First-principles data

Calculations on the oxygen self-interstitial in yttrium scandium oxide (Y<sub>3</sub>ScO<sub>6</sub>) in R-3, rhombohedral with the study of a defect (r2SCAN, against HSE06's band edges) yield an E<sub>form</sub> (mid-gap Fermi level, growth conditions favoring the defect) of 0.63 eV, a formation energy of the interstitial with the Fermi level at midgap, referenced to the pure element of -0.47 eV and a defect formation energy at mid-gap on the lowest-energy site under the most favorable growth conditions of 0.63 eV.
With B3LYP, we obtain for lanthanum yttrium silver oxide (La<sub>7</sub>YAg<sub>8</sub>O<sub>16</sub>) in R-3m, rhombohedral a V/N of 19.7 Å³ per atom.